Calculated properties

Formula, Symmetry, Method, Remark, Result, experimental value
BiSnIrO6, P-31c, r2SCAN meta-GGA, "has imaginary modes; may be too low, without LO-TO splitting", maximum phonon frequency 648 cm^-1, -
Nd2MgCu2, P4/mbm, r2SCAN meta-GGA, -, maximum phonon frequency 198 cm^-1; average phonon frequency ⟨ω⟩ 115 cm^-1; ΘD from the first moment of the phonon DOS 220 K; largest gap in the phonon spectrum 0 cm^-1; zero-point vibrational energy (ZPVE) 21.3 meV/atom; isochoric specific heat capacity (298 K) 0.275 J g⁻¹ K⁻¹, -
BaSr₂PtO₆, "P2₁/c, no. 14", r2SCAN meta-GGA, "has imaginary modes; may be too low, without LO-TO splitting", maximum phonon frequency 654 cm^-1, -
Cu3Au-type PdCu₃, -, r2SCAN meta-GGA, -, maximum phonon frequency 257 cm^-1; average phonon frequency ⟨ω⟩ 162 cm^-1; ΘD from the first moment of the phonon DOS 310 K; largest gap in the phonon spectrum 0 cm^-1; zero-point vibrational energy (ZPVE) 30.1 meV/atom; isochoric specific heat capacity (298 K) 0.318 J g⁻¹ K⁻¹, "PdCu3 (Fm-3m): Debye temperature 323 K (calorimetric, disordered)"
K2NiF4-type K₂FeF₄, -, r2SCAN+U, -, maximum phonon frequency 501 cm^-1; highest zone-center longitudinal optical phonon frequency 482 cm^-1; average phonon frequency ⟨ω⟩ 197 cm^-1; ΘD from the first moment of the phonon DOS 379 K; largest gap in the phonon spectrum 15 cm^-1; zero-point vibrational energy (ZPVE) 36.7 meV/atom, -
Ba₃Al₂As₄, "Pnma, no. 62", r2SCAN+rVV10, -, maximum phonon frequency 377 cm^-1; average phonon frequency ⟨ω⟩ 150 cm^-1; ΘD from the first moment of the phonon DOS 289 K; largest gap in the phonon spectrum 46 cm^-1; zero-point vibrational energy (ZPVE) 28.0 meV/atom; isochoric specific heat capacity (298 K) 0.277 J g⁻¹ K⁻¹, -
BaCu4TiO(PO4)4, P4212, r2SCAN meta-GGA, -, maximum phonon frequency 1184 cm^-1; highest zone-center longitudinal optical phonon frequency 1181 cm^-1; average phonon frequency ⟨ω⟩ 464 cm^-1; ΘD from the first moment of the phonon DOS 889 K; largest gap in the phonon spectrum 162 cm^-1; zero-point vibrational energy (ZPVE) 86.2 meV/atom, -
AgCrSnSe3, Cmcm, r2SCAN meta-GGA, -, maximum phonon frequency 276 cm^-1, -
WMoTe₄, "P6̄m2, no. 187", r2SCAN+rVV10, -, maximum phonon frequency 293 cm^-1; highest zone-center longitudinal optical phonon frequency 293 cm^-1; average phonon frequency ⟨ω⟩ 152 cm^-1; ΘD from the first moment of the phonon DOS 292 K; largest gap in the phonon spectrum 12 cm^-1; zero-point vibrational energy (ZPVE) 28.3 meV/atom, -
Y₂Se₃, "Fddd, no. 70", r2SCAN+rVV10, -, maximum phonon frequency 250 cm^-1; highest zone-center longitudinal optical phonon frequency 250 cm^-1; average phonon frequency ⟨ω⟩ 141 cm^-1; ΘD from the first moment of the phonon DOS 270 K; largest gap in the phonon spectrum 0 cm^-1; zero-point vibrational energy (ZPVE) 26.2 meV/atom, -
CuCdAlTe₃, "Cm, no. 8", r2SCAN+rVV10, -, maximum phonon frequency 341 cm^-1; highest zone-center longitudinal optical phonon frequency 341 cm^-1; average phonon frequency ⟨ω⟩ 139 cm^-1; ΘD from the first moment of the phonon DOS 267 K; largest gap in the phonon spectrum 68 cm^-1; zero-point vibrational energy (ZPVE) 25.9 meV/atom, -
TlNdS₂, "R3̄m, no. 166", r2SCAN+rVV10, -, maximum phonon frequency 279 cm^-1; highest zone-center longitudinal optical phonon frequency 279 cm^-1; average phonon frequency ⟨ω⟩ 140 cm^-1; ΘD from the first moment of the phonon DOS 268 K; largest gap in the phonon spectrum 27 cm^-1; zero-point vibrational energy (ZPVE) 26.0 meV/atom, -
InCr2F6, C2, r2SCAN+U, -, maximum phonon frequency 578 cm^-1; highest zone-center longitudinal optical phonon frequency 578 cm^-1; average phonon frequency ⟨ω⟩ 256 cm^-1; ΘD from the first moment of the phonon DOS 492 K; largest gap in the phonon spectrum 43 cm^-1; zero-point vibrational energy (ZPVE) 47.7 meV/atom, -
Ag₂ScAlTe₄, "I4̄, no. 82", r2SCAN+rVV10, -, maximum phonon frequency 316 cm^-1; highest zone-center longitudinal optical phonon frequency 316 cm^-1; average phonon frequency ⟨ω⟩ 130 cm^-1; ΘD from the first moment of the phonon DOS 250 K; largest gap in the phonon spectrum 90 cm^-1; zero-point vibrational energy (ZPVE) 24.3 meV/atom, -
Ba₃Y₂TcO₉, "P3̄m1, no. 164", r2SCAN meta-GGA, "has imaginary modes; may be too low, without LO-TO splitting", maximum phonon frequency 775 cm^-1, -
Sr₂VN₃, "Cmce, no. 64", r2SCAN meta-GGA, -, maximum phonon frequency 972 cm^-1, -